{"formula": "ilmenite-type magnesium metagermanate", "sg": "R-3, rhombohedral", "case": "uniaxially strained by -1% along [1-100]", "xc": "r2SCAN meta-GGA", "electron effective mass [m_e]": 0.36}
{"formula": "tetragonal AcInOSe2", "sg": "P4/nmm, tetragonal", "case": "in the AcInOS2 lattice", "xc": "HSE06 hybrid DFT", "calculated band gap [eV]": 1.43}
{"formula": "FeCo4Mn", "sg": "P6/mmm", "xc": "HSE06 hybrid DFT", "magnetic moment [μB/atom]": 2.49}
{"formula": "monoclinic chloroaniline", "sg": "P21/m, monoclinic", "xc": "vdW-DF2", "remark": "doubtful: it includes the strain energy of another functional's geometry", "formation energy [eV/atom]": -0.17}
{"formula": "orthorhombic SrLi2Pd", "sg": "Cmcm, orthorhombic", "xc": "r2SCAN meta-GGA", "lattice constant a [Å]": 4.255, "lattice constant b [Å]": 10.97, "lattice constant c [Å]": 8.085, "density [g/cm³]": 3.659, "mean distance to the nearest neighbour [Å]": 2.787}
{"formula": "Sr2Rh2GeSi", "sg": "P4mm", "case": "-3% biaxial strain in the (001) plane", "xc": "r2SCAN meta-GGA", "remark": "doubtful", "energy relative to the unstrained cell [meV/atom]": 20.86}
{"formula": "8H-ZnS", "sg": "P63mc", "case": "-2.4% biaxial strain in the (11-20) plane", "xc": "r2SCAN meta-GGA", "calculated band gap [eV]": 2.79, "expt.": "unstrained ZnS (8H, P63mc): band gap 3.83 eV"}
{"formula": "Y4SeO2", "sg": "R-3m", "case": "-0.5% biaxial strain in the (11-20) plane", "xc": "r²SCAN+SOC", "density of states within about 0.2 eV of the Fermi level [states/eV per atom]": 0.432}
{"formula": "rhombohedral HfZr3VO10", "sg": "R3m, rhombohedral", "xc": "r2SCAN meta-GGA", "density of states within about 0.4 eV of the Fermi level [states/eV per atom]": 0.153, "spin polarisation near the Fermi level [%]": 99.87, "largest spin moment on one atom [μB]": 1.131}
{"formula": "rhombohedral YSc3O6", "sg": "R-3, rhombohedral", "xc": "TASK", "onset of strong absorption (10 per μm) [eV]": 5.735, "reflectance at 589 nm [%]": 9.921, "refractive index at 589 nm": 1.920, "extinction coefficient at 589 nm": 0.000, "refractive index at 193 nm": 2.660, "extinction coefficient at 193 nm": 0.446}
{"formula": "rhombohedral MoTi5ZrN7", "sg": "R3m, rhombohedral", "xc": "SevenNet-l3i5 (machine-learned potential)", "volume [Å³/atom]": 10.1}
{"formula": "Sr2Co2O5", "sg": "P4/mmm", "xc": "r2SCAN meta-GGA", "formation energy [eV/atom]": -2.04}
{"formula": "tetragonal BaPbMnO4", "sg": "I4mm, tetragonal", "xc": "PBEsol+DMFT", "largest lasting moment of a d shell in the paramagnet [μB]": 2.913, "largest instantaneous moment of a d shell [μB]": 3.115}
{"formula": "beta-lead monoxide", "case": "under biaxial strain of +3.6% in the (100) plane", "xc": "r²SCAN+rVV10", "remark": "doubtful", "hole mass (harmonic mean over directions) [m_e]": 2.107}
{"formula": "NaLa2TaO6", "sg": "P21/c", "xc": "M06-HF", "calculated smallest direct gap [eV]": 12.86}
{"formula": "orthorhombic Pt2NiSi", "sg": "Fmmm, orthorhombic", "case": "in the Pt2NiGe lattice", "xc": "r2SCAN meta-GGA", "mean distance to the nearest neighbour [Å]": 2.451, "mean distance from the Si site to its 12 nearest neighbours [Å]": 2.716}